* Al6PAs2Sb3 in Cm: evGW@r2SCAN calculated band gap 1.46 eV
* monoclinic Sr2FeNbO6 in C2/m, no. 12: HSE06 hybrid DFT (remark: not the ground state) calculated band gap 2.76 eV; vs experimental value: Sr2FeNbO6 (cubic double perovskite, Fm-3m): band gap 2.06 eV
* tetragonal Hf4Ru5Zn in P4/mmm, no. 123, under an applied pressure of 15 GPa: HSE03+SOC calculated band gap 0.00 eV
* VTaSiC3 in P3m1, +1% uniaxial strain along [1-100], other dimensions held: LAK calculated band gap 0.00 eV
* tetragonal Y2Rh5P2 in P4/mmm, no. 123: HSE06 hybrid DFT calculated band gap 0.00 eV
* monoclinic C5H8Te3 in C2/c, no. 15, under an applied pressure of 6 GPa: evGW0@r2SCAN calculated band gap 0.98 eV
* monoclinic Ca3Ga4Si2 in C2/m, no. 12: GAM calculated band gap 0.00 eV
* orthorhombic SO2Cl2 in Fdd2, no. 43, under an applied pressure of 2 GPa: ωB97X calculated band gap 11.16 eV
* tetragonal Ca2MgPt4Ge3 in P-4m2, no. 115: TM calculated band gap 0.00 eV
* Ni5CuSb2 in R-3m, R-3m order with 50% unlike pairs: r2SCAN meta-GGA calculated band gap 0.00 eV
* C4H6Cl10Ge4 in P-1, +1% uniaxial strain along [010]: r2SCAN+D3(BJ) calculated band gap 4.38 eV
* monoclinic Mg2Si2SbPAs2 in C2, no. 5, lattice fixed to that of Cd2Si2SbPAs2: r2SCAN meta-GGA calculated band gap 1.37 eV
* monoclinic AlInB8P6Sb4 in Pm, no. 6, ε_[010] = -1%, uniaxial: DFT (PBEsol) calculated band gap 0.00 eV
* Ru2Cu7Al3 in I-4m2, +1% biaxial strain in the (001) plane: PBEsol+DMFT calculated band gap 0.00 eV
* Hf2Co3NiSi4 in P-4m2: vdW-DF-cx calculated band gap 0.00 eV
* tetragonal Ti2MoRh in P4/mmm, no. 123, 67% unlike-species pairs, P4/mmm ordering: r2SCAN meta-GGA calculated band gap 0.00 eV